Simulation summary

GGA-PBE predicts that B2Co5Si [#140] has a maximum local spin moment of 0.840 μB.